Relaxed structures from a DFT study of interstitial W at the perfect screw dislocation in Si (Fd-3m)

They can include metastable forms and reference structures, such as a clean host or a free molecule. Learned potentials proposed many of the starting structures, and made any amorphous part.

The defect in the dipole's cell (Si576W), relaxed in r2SCAN:
577
Lattice="20.3435 -18.8596 1.9249 19.8426 18.8596 -1.9245 0 0 15.3992" pbc="T T T"
Si 28.885 9.834 -0.913
Si 13.284 8.966 -0.71
Si 26.644 9.108 -0.706
Si 13.278 6.612 -0.637
Si 15.504 9.775 -0.581
Si 15.508 12.13 -0.57
Si 24.412 13.019 -0.573
Si 17.756 5.888 -0.469
Si 24.423 5.942 -0.508
Si 19.97 9.045 -0.497
Si 22.192 9.85 -0.53
Si 22.189 12.209 -0.485
Si 17.725 12.935 -0.461
Si 24.419 3.586 -0.36
Si 19.977 6.689 -0.449
Si 22.215 2.773 -0.278
Si 17.785 3.532 -0.322
Si 17.711 15.29 -0.335
Si 19.92 16.107 -0.302
Si 19.857 18.457 -0.05
Si 13.569 -0.451 0.047
Si 15.732 0.369 -0.033
Si 39.086 0.394 -0.006
Si 5.612 0.442 0.086
Si 28.758 0.554 0.257
Si 24.631 -3.507 0.386
Si 13.505 -2.811 0.362
Si 5.482 2.787 0.359
Si 34.522 3.472 0.415
Si 26.85 -2.701 0.522
Si 11.322 -3.703 0.649
Si 32.305 2.651 0.602
Si 7.714 3.511 0.607
Si 11.309 -6.023 0.73
Si 7.707 5.884 0.701
Si 29.145 -6.684 0.824
Si 30.014 6.67 0.911
Si 9.922 6.651 1.044
Si 9.922 9.012 0.961
Si 30.021 9.029 0.959
Si 9.054 -6.672 1.068
Si 31.383 -5.971 1.148
Si 31.398 -3.627 1.208
Si 27.755 6.019 1.192
Si 12.163 9.743 1.179
Si 12.202 2.682 1.35
Si 27.747 3.698 1.269
Si 14.406 5.852 1.34
Si 25.534 9.884 1.255
Si 25.54 12.239 1.31
Si 14.393 12.879 1.349
Si 6.769 -2.667 1.387
Si 16.628 6.655 1.433
Si 23.313 6.719 1.425
Si 16.621 9.014 1.374
Si 23.313 9.077 1.384
Si 18.845 9.81 1.427
Si 4.546 -3.48 1.499
Si 33.604 -2.811 1.469
Si 14.423 3.493 1.491
Si 21.095 5.913 1.489
Si 18.839 12.165 1.464
Si 21.057 12.972 1.462
Si 10.29 -0.549 1.607
Si 18.903 2.743 1.643
Si 25.563 2.799 1.552
Si 21.112 3.557 1.63
Si 21.033 15.326 1.599
Si 33.581 -0.461 1.745
Si 25.497 0.437 1.848
Si 23.329 -0.378 1.918
Si 2.204 0.42 1.905
Si 12.408 0.357 1.884
Si 18.968 0.391 1.905
Si 35.775 0.358 1.901
Si 16.768 -0.43 1.954
Si 6.687 -0.339 2.034
Si 19.167 -16.117 2.184
Si 21.374 -15.302 2.205
Si 21.272 -3.539 2.206
Si 16.828 -2.784 2.188
Si 23.481 -2.721 2.248
Si 21.345 -12.948 2.337
Si 19.085 -6.701 2.34
Si 21.302 -5.894 2.347
Si 14.617 -3.591 2.294
Si 35.667 2.697 2.278
Si 4.36 3.576 2.288
Si 16.879 -12.222 2.386
Si 23.563 -12.148 2.409
Si 16.872 -9.863 2.433
Si 23.56 -9.791 2.439
Si 19.094 -9.058 2.385
Si 14.63 -5.947 2.428
Si 14.655 -13.026 2.49
Si 25.782 -6.635 2.503
Si 28.024 -3.513 2.548
Si 10.158 -2.773 2.518
Si 12.414 -9.096 2.645
Si 25.779 -8.988 2.571
Si 12.417 -6.746 2.643
Si 28.017 -5.876 2.682
Si 28.77 0.585 2.726
Si 8.81 2.871 2.656
Si 31.18 3.466 2.688
Si 31.157 5.831 2.762
Si 8.717 0.565 2.937
Si 11.056 5.855 3.04
Si 28.908 9.801 2.951
Si 32.517 -6.775 3.086
Si 7.94 -5.868 3.062
Si 30.265 -2.862 3.085
Si 28.916 2.88 3.097
Si 7.951 -3.497 3.168
Si 11.058 3.488 3.182
Si 13.281 6.64 3.228
Si 26.65 6.761 3.158
Si 13.276 9.002 3.161
Si 26.655 9.104 3.15
Si 24.44 5.939 3.343
Si 15.502 9.787 3.288
Si 22.188 9.845 3.321
Si 15.499 12.144 3.309
Si 24.408 13.008 3.276
Si 34.74 -3.639 3.366
Si 17.75 5.878 3.385
Si 19.971 6.683 3.403
Si 19.967 9.039 3.354
Si 22.186 12.202 3.364
Si 17.721 12.94 3.398
Si 36.936 -2.795 3.532
Si 3.399 -2.714 3.483
Si 15.56 2.702 3.476
Si 17.774 3.52 3.53
Si 24.459 3.582 3.479
Si 17.701 15.294 3.526
Si 22.243 2.775 3.57
Si 19.912 16.111 3.559
Si 26.772 -0.334 3.717
Si 32.557 0.349 3.737
Si 30.443 -0.622 3.765
Si 3.247 -0.374 3.821
Si 36.902 -0.445 3.792
Si 15.603 0.359 3.833
Si 22.268 0.422 3.821
Si 39.1 0.381 3.838
Si 19.85 18.46 3.831
Si 13.379 -0.459 3.934
Si 20.085 -0.4 3.852
Si 5.412 0.441 3.9
Si 22.494 -16.092 4.106
Si 18.036 -15.346 4.144
Si 17.948 -3.571 4.127
Si 20.157 -2.753 4.102
Si 24.636 -3.484 4.228
Si 13.49 -2.805 4.214
Si 5.471 2.8 4.215
Si 18.006 -12.99 4.289
Si 24.682 -12.93 4.337
Si 20.225 -12.18 4.273
Si 20.218 -9.823 4.313
Si 22.44 -9.016 4.35
Si 15.753 -6.732 4.34
Si 22.435 -6.657 4.296
Si 17.97 -5.927 4.26
Si 26.857 -2.664 4.334
Si 34.518 3.447 4.272
Si 15.755 -9.09 4.376
Si 24.658 -5.848 4.385
Si 13.54 -12.254 4.468
Si 26.906 -12.15 4.505
Si 13.539 -9.899 4.523
Si 26.904 -9.797 4.513
Si 11.26 -3.531 4.466
Si 32.312 2.62 4.541
Si 7.657 3.69 4.497
Si 11.269 -5.907 4.569
Si 7.668 6.01 4.568
Si 29.137 -6.692 4.673
Si 29.133 -9.047 4.754
Si 30.066 6.566 4.799
Si 9.926 9.038 4.814
Si 30.042 8.957 4.819
Si 9.059 -6.685 4.929
Si 9.92 6.677 4.891
Si 31.39 -6.033 4.981
Si 31.39 -3.717 5.019
Si 27.791 5.953 5.025
Si 27.805 3.618 5.083
Si 12.152 9.799 5.056
Si 25.532 9.874 5.106
Si 6.776 -2.691 5.206
Si 12.21 2.652 5.228
Si 14.406 5.837 5.19
Si 16.623 9.01 5.229
Si 23.312 9.071 5.231
Si 25.532 12.228 5.164
Si 14.378 12.928 5.229
Si 4.554 -3.496 5.342
Si 33.606 -2.911 5.275
Si 14.429 3.474 5.346
Si 21.097 5.91 5.336
Si 16.627 6.649 5.287
Si 23.315 6.713 5.269
Si 18.848 9.81 5.278
Si 18.845 12.166 5.314
Si 21.065 12.976 5.312
Si 25.603 2.793 5.4
Si 21.046 15.332 5.446
Si 33.688 -0.593 5.539
Si 8.695 0.536 5.456
Si 18.907 2.74 5.487
Si 21.121 3.554 5.472
Si 25.646 0.438 5.649
Si 6.576 -0.366 5.734
Si 23.43 -0.368 5.743
Si 18.97 0.387 5.734
Si 16.78 -0.435 5.76
Si 35.812 0.333 5.764
Si 2.209 0.421 5.808
Si 12.299 0.326 5.879
Si 19.158 -16.131 6.034
Si 16.824 -2.787 6.029
Si 21.37 -15.315 6.053
Si 14.614 -3.599 6.14
Si 21.288 -3.53 6.059
Si 23.504 -2.711 6.101
Si 30.257 -0.582 6.112
Si 35.651 2.665 6.143
Si 4.355 3.581 6.145
Si 21.346 -12.959 6.188
Si 16.872 -12.229 6.239
Si 19.092 -9.057 6.238
Si 19.089 -6.699 6.194
Si 21.308 -5.888 6.199
Si 23.566 -12.154 6.26
Si 16.871 -9.869 6.287
Si 23.56 -9.797 6.289
Si 25.781 -6.65 6.347
Si 14.63 -5.956 6.27
Si 14.654 -13.048 6.355
Si 25.788 -9.012 6.416
Si 12.409 -6.745 6.446
Si 27.993 -3.5 6.368
Si 8.822 2.76 6.363
Si 12.41 -9.105 6.469
Si 28.005 -5.863 6.525
Si 10.166 -2.883 6.51
Si 31.194 5.671 6.675
Si 30.224 -2.817 6.816
Si 10.267 -0.577 6.785
Si 28.894 9.811 6.765
Si 7.92 -5.862 6.907
Si 31.324 3.209 6.895
Si 11.04 5.854 6.88
Si 32.493 -6.698 6.983
Si 7.919 -3.496 7.039
Si 28.938 2.891 6.976
Si 11.028 3.485 7.004
Si 26.659 6.719 6.988
Si 13.28 8.981 6.994
Si 26.659 9.071 6.987
Si 32.219 0.317 7.115
Si 13.276 6.623 7.066
Si 15.499 9.789 7.136
Si 24.414 13.015 7.13
Si 17.761 5.882 7.235
Si 24.441 5.93 7.182
Si 19.974 9.043 7.204
Si 22.195 9.848 7.17
Si 15.499 12.15 7.157
Si 22.192 12.206 7.215
Si 17.724 12.938 7.245
Si 34.707 -3.575 7.251
Si 3.419 -2.712 7.326
Si 28.679 0.604 7.271
Si 15.579 2.707 7.33
Si 24.465 3.575 7.314
Si 19.98 6.687 7.251
Si 36.926 -2.787 7.397
Si 22.248 2.768 7.412
Si 17.788 3.527 7.379
Si 17.71 15.291 7.373
Si 19.92 16.109 7.402
Si 22.296 0.415 7.643
Si 19.864 18.461 7.648
Si 13.569 -0.453 7.749
Si 3.384 -0.369 7.68
Si 20.086 -0.401 7.691
Si 26.64 -0.383 7.68
Si 36.884 -0.443 7.676
Si 15.732 0.365 7.67
Si 39.069 0.39 7.703
Si 5.606 0.448 7.782
Si 20.155 -2.753 7.948
Si 22.483 -16.086 7.968
Si 18.018 -15.36 7.993
Si 17.943 -3.568 7.974
Si 34.272 3.282 8.033
Si 17.995 -13.005 8.139
Si 20.215 -12.188 8.12
Si 22.434 -6.663 8.146
Si 17.961 -5.926 8.109
Si 24.646 -3.499 8.086
Si 13.503 -2.813 8.062
Si 5.486 2.793 8.06
Si 24.69 -12.921 8.196
Si 20.214 -9.831 8.161
Si 15.743 -9.097 8.227
Si 22.436 -9.021 8.198
Si 15.743 -6.736 8.191
Si 24.657 -5.858 8.233
Si 26.874 -2.695 8.218
Si 13.52 -12.266 8.325
Si 11.32 -3.705 8.349
Si 7.718 3.519 8.308
Si 26.907 -12.115 8.402
Si 13.522 -9.894 8.372
Si 26.912 -9.761 8.391
Si 11.307 -6.025 8.429
Si 7.712 5.895 8.399
Si 29.149 -6.63 8.522
Si 29.148 -9.004 8.606
Si 30.025 6.659 8.579
Si 30.016 9.019 8.637
Si 9.926 6.669 8.741
Si 9.927 9.037 8.655
Si 9.056 -6.689 8.754
Si 31.353 -5.804 8.841
Si 31.323 -3.388 8.908
Si 27.779 5.962 8.893
Si 12.157 9.802 8.861
Si 25.544 9.858 8.949
W 32.293 1.828 8.959
Si 12.203 2.681 9.047
Si 27.781 3.623 8.964
Si 14.408 5.849 9.034
Si 25.546 12.221 9.006
Si 14.364 12.991 9.037
Si 6.769 -2.661 9.082
Si 33.554 -2.637 9.106
Si 30.09 0.854 9.066
Si 16.629 6.654 9.132
Si 23.321 6.71 9.115
Si 16.623 9.013 9.074
Si 23.319 9.068 9.078
Si 18.847 9.81 9.126
Si 4.55 -3.482 9.2
Si 14.424 3.49 9.187
Si 21.102 5.907 9.184
Si 18.842 12.165 9.163
Si 21.06 12.971 9.161
Si 10.289 -0.55 9.305
Si 18.913 2.738 9.336
Si 25.576 2.801 9.256
Si 21.125 3.55 9.317
Si 21.038 15.325 9.297
Si 33.622 -0.251 9.406
Si 23.374 -0.378 9.619
Si 2.208 0.423 9.603
Si 12.406 0.356 9.583
Si 18.982 0.386 9.602
Si 25.553 0.451 9.554
Si 16.777 -0.433 9.653
Si 6.686 -0.335 9.727
Si 35.837 0.372 9.679
Si 19.139 -16.119 9.891
Si 21.356 -15.303 9.91
Si 21.278 -3.541 9.906
Si 16.829 -2.786 9.885
Si 21.343 -12.948 10.036
Si 19.078 -6.715 10.039
Si 21.299 -5.899 10.046
Si 14.618 -3.593 9.992
Si 23.494 -2.723 9.95
Si 35.564 2.701 9.955
Si 4.359 3.58 9.986
Si 16.829 -12.277 10.084
Si 23.563 -12.142 10.108
Si 16.849 -9.904 10.131
Si 23.565 -9.784 10.139
Si 19.075 -9.078 10.084
Si 14.628 -5.949 10.125
Si 14.606 -13.17 10.181
Si 25.793 -6.612 10.206
Si 10.157 -2.773 10.216
Si 12.41 -9.103 10.337
Si 25.786 -8.971 10.272
Si 12.415 -6.752 10.34
Si 28.046 -3.457 10.277
Si 28.03 -5.833 10.391
Si 8.814 2.874 10.353
Si 31.061 3.589 10.363
Si 31.109 5.914 10.485
Si 8.717 0.567 10.631
Si 28.893 9.825 10.621
Si 7.937 -5.867 10.745
Si 11.058 5.859 10.732
Si 32.5 -6.694 10.759
Si 13.276 9.011 10.831
Si 26.66 9.076 10.849
Si 7.95 -3.497 10.859
Si 30.245 -2.686 10.916
Si 11.062 3.491 10.878
Si 13.283 6.647 10.911
Si 26.657 6.719 10.86
Si 34.686 -3.485 11.05
Si 28.861 2.967 10.956
Si 24.435 5.936 11.04
Si 19.971 9.037 11.05
Si 15.496 9.814 10.967
Si 22.192 9.841 11.015
Si 15.488 12.181 10.977
Si 24.411 13.005 10.968
Si 28.818 0.636 11.052
Si 17.754 5.873 11.079
Si 19.974 6.68 11.096
Si 22.19 12.199 11.06
Si 17.72 12.946 11.09
Si 36.931 -2.771 11.23
Si 3.403 -2.713 11.181
Si 15.562 2.7 11.17
Si 17.778 3.516 11.222
Si 24.445 3.581 11.171
Si 17.701 15.299 11.217
Si 22.237 2.77 11.265
Si 19.914 16.115 11.251
Si 3.253 -0.373 11.517
Si 36.976 -0.43 11.528
Si 26.725 -0.34 11.485
Si 15.604 0.357 11.528
Si 22.291 0.418 11.52
Si 32.413 0.512 11.476
Si 19.883 18.465 11.537
Si 13.38 -0.46 11.631
Si 20.1 -0.402 11.55
Si 5.416 0.44 11.597
Si 39.15 0.399 11.551
Si 22.491 -16.087 11.803
Si 17.971 -15.33 11.829
Si 17.948 -3.572 11.824
Si 20.158 -2.754 11.8
Si 24.632 -3.486 11.942
Si 13.49 -2.805 11.91
Si 5.473 2.799 11.91
Si 17.996 -12.984 11.984
Si 24.686 -12.925 12.035
Si 20.22 -12.179 11.969
Si 20.213 -9.823 12.009
Si 22.437 -9.017 12.048
Si 15.752 -6.734 12.036
Si 22.433 -6.658 11.996
Si 17.968 -5.928 11.957
Si 34.507 3.499 11.985
Si 13.52 -12.27 12.142
Si 15.748 -9.093 12.07
Si 24.656 -5.848 12.089
Si 26.854 -2.671 12.071
Si 30.44 -0.548 12.104
Si 26.91 -12.142 12.202
Si 13.536 -9.911 12.21
Si 26.911 -9.786 12.212
Si 11.26 -3.53 12.163
Si 32.254 2.806 12.183
Si 7.658 3.689 12.193
Si 11.266 -5.906 12.263
Si 7.669 6.008 12.264
Si 29.15 -6.67 12.375
Si 29.14 -9.031 12.452
Si 29.991 6.697 12.463
Si 9.929 9.03 12.507
Si 30.007 9.046 12.51
Si 9.05 -6.671 12.613
Si 9.921 6.672 12.586
Si 31.403 -5.998 12.685
Si 31.415 -3.674 12.749
Si 12.164 9.77 12.738
Si 27.764 5.955 12.782
Si 25.53 9.877 12.795
Si 6.778 -2.694 12.903
Si 12.212 2.653 12.924
Si 27.711 3.599 12.916
Si 14.405 5.841 12.879
Si 16.622 9.013 12.908
Si 23.311 9.072 12.93
Si 25.531 12.23 12.858
Si 14.38 12.941 12.904
Si 4.556 -3.498 13.038
Si 33.589 -2.739 13.003
Si 14.431 3.476 13.039
Si 21.093 5.911 13.034
Si 16.627 6.652 12.974
Si 23.31 6.715 12.967
Si 18.847 9.81 12.971
Si 18.845 12.166 13.006
Si 21.066 12.975 13.006
Si 25.522 2.796 13.126
Si 21.045 15.331 13.14
Si 8.695 0.535 13.152
Si 18.902 2.741 13.184
Si 21.113 3.556 13.168
Si 33.663 -0.365 13.293
Si 6.577 -0.37 13.432
Si 18.968 0.388 13.425
Si 25.624 0.447 13.399
Si 16.778 -0.433 13.454
Si 23.418 -0.372 13.471
Si 2.232 0.423 13.51
Si 35.848 0.385 13.454
Si 12.3 0.326 13.575
Si 19.136 -16.115 13.715
Si 21.357 -15.306 13.741
Si 16.823 -2.785 13.725
Si 14.614 -3.597 13.836
Si 21.278 -3.532 13.76
Si 23.49 -2.716 13.81
Si 35.682 2.719 13.827
Si 4.353 3.577 13.837
Si 21.349 -12.953 13.882
Si 16.875 -12.21 13.936
Si 19.094 -9.051 13.937
Si 19.087 -6.696 13.893
Si 21.306 -5.888 13.898
Si 14.651 -13.005 14.042
Si 23.569 -12.152 13.957
Si 16.872 -9.854 13.983
Si 23.561 -9.797 13.986
Si 14.63 -5.952 13.965
Si 25.789 -9.015 14.115
Si 12.409 -6.738 14.14
Si 25.783 -6.653 14.05
Si 28.014 -3.509 14.105
Si 8.821 2.758 14.061
Si 12.405 -9.097 14.158
Si 28.011 -5.874 14.234
Si 10.166 -2.884 14.209
Si 31.099 3.511 14.248
Si 31.123 5.875 14.314
Si 10.268 -0.577 14.483
Si 30.437 -0.619 14.517
Si 7.92 -5.863 14.606
Si 30.273 -2.931 14.633
Si 11.04 5.849 14.578
Si 32.516 -6.742 14.656
Si 7.919 -3.497 14.739
Si 11.029 3.481 14.702
Si 26.628 6.767 14.701
Si 28.882 2.785 14.788
Si 34.716 -3.555 14.928
Si 3.419 -2.712 15.021
Si 15.576 2.712 15.029
Si 36.934 -2.778 15.084
Si 22.262 0.42 15.347
Si 32.469 0.354 15.256
Si 3.391 -0.371 15.385
Si 20.063 -0.401 15.39
Si 26.646 -0.377 15.403
Si 36.902 -0.431 15.36
Si 20.146 -2.752 15.649
Si 22.481 -16.085 15.656
Si 18.046 -15.33 15.693
Si 17.937 -3.565 15.673
Si 18.011 -12.978 15.833
Si 20.229 -12.176 15.817
Si 22.431 -6.664 15.845
Si 17.962 -5.922 15.808
Si 24.687 -12.929 15.894
Si 20.22 -9.822 15.858
Si 15.748 -9.083 15.925
Si 22.44 -9.019 15.897
Si 15.743 -6.726 15.889
Si 24.653 -5.865 15.933
Si 13.52 -12.23 16.014
Si 26.902 -12.13 16.101
Si 13.521 -9.866 16.067
Si 26.904 -9.782 16.089
Si 29.141 -9.043 16.305
